H₃PO₄ attack in water that cleaves the Si–O bond of SiF₃-OAs(OH)₂ (a molecular model of arsenic-doped oxide), 3 further explicit waters, etchant at 1 mol/L, associative path | ωB97M-V/C-PCM//B3LYP-D4 (remark: this method missed its lab check) | relative Gibbs energy of TS4 (Si-O bond breaking, 25 °C, separated reactants set to zero): 52.0 kJ/mol | relative Gibbs energy of the post-reaction complex (25 °C, separated reactants as zero): 39.9 kJ/mol
the aqueous cleavage of the Si-O bond of SiF3-OSi(NH2)3 (a cluster model of silicon oxynitride) by F⁻, 3 further explicit waters, etchant at 1 mol/L, associative path | r²SCAN-D4/SMD//B3LYP-D4 (remark: this method missed its lab check) | relative Gibbs energy of TS4 (Si-O bond breaking, 25 °C, separated reactants set to zero): 9.2 kJ/mol | relative Gibbs energy of the post-reaction complex (25 °C, separated reactants as zero): -25.0 kJ/mol
ethylenediamine-promoted aqueous Si-Si hydrolysis in Si(OH)₃-SiH₃ (Si cluster model), 3 further explicit waters, etchant at 1 mol/L, associative path | ωB97M-V/C-PCM//B3LYP-D4 (remark: this method missed its lab check) | fourth transition-state free energy with respect to infinitely separated reactants (hydrogen transfer, 25 °C): 17.6 kJ/mol | relative Gibbs energy of the post-reaction complex (25 °C, separated reactants as zero): -104.7 kJ/mol
the aqueous cleavage of the Ge-Ge bond of Ge(GeH3)F2-GeH3 (a cluster model of germanium) by F⁻, 3 further explicit waters, etchant at 1 mol/L, associative path | LC-ωPBE-D3(BJ)/SMD//B3LYP-D4 (remark: this method missed its lab check) | fourth transition-state free energy with respect to infinitely separated reactants (hydrogen transfer, 25 °C): 127.7 kJ/mol | relative Gibbs energy of the post-reaction complex (25 °C, separated reactants as zero): -4.0 kJ/mol